| crystal | symmetry | functional | volume [Å³/atom] |
|---|---|---|---|
| Sc₃Zn₃N | Fd3̄m | r²SCAN+rVV10 | 15.3 |
| MgAl₂SiN₄ | I4̄2m | r²SCAN | 10.5 |